gaseous MoO(acac)⁻, singlet, anion of: (acetylacetonato)oxomolybdenum | B2GP-PLYP-D3(BJ)//ωB97X-D3(BJ) (remark: the triplet is spin-contaminated, so the true gap may differ much) | electronic energy of the triplet relative to the singlet 0.12 eV
gaseous W(CO)(NO)⁻, singlet, anion of: carbonyl(nitrosyl)tungsten | ωB97M-V//ωB97X-D3(BJ) (remark: spin-contaminated) | electronic energy of the triplet relative to the singlet 0.45 eV
gaseous Mo(MeCp)(CO)(NO), name: carbonyl(methylcyclopentadienyl)(nitrosyl)molybdenum | B2GP-PLYP-D3(BJ)//ωB97X-D3(BJ) | electronic energy of the triplet relative to the singlet 1.17 eV
gaseous SbFCl⁻, singlet, anion of: chlorofluoroantimony | r2SCAN-D4//ωB97X-D3(BJ) (remark: a ground state's spin is unsure) | electronic energy of the triplet relative to the singlet -0.03 eV
gaseous IrOCl4⁺, singlet, rearranged, cation of: tetrachlorooxoiridium | PBE0-D3(BJ)//ωB97X-D3(BJ) | electronic energy of the triplet relative to the singlet 0.33 eV
gaseous ZrCpF2⁻, singlet, anion of: (cyclopentadienyl)difluorozirconium | PBE0-D3(BJ)//ωB97X-D3(BJ) | electronic energy of the triplet relative to the singlet 0.11 eV
gaseous WOF2, name: difluorooxotungsten | PBE0-D3(BJ)//ωB97X-D3(BJ) | electronic energy of the triplet relative to the singlet 0.10 eV
gaseous HfMe2, name: dimethylhafnium | PBE0-D3(BJ)//ωB97X-D3(BJ) (remark: the spin-orbit correction may lower a closed shell slightly too much) | electronic energy of the triplet relative to the singlet 0.31 eV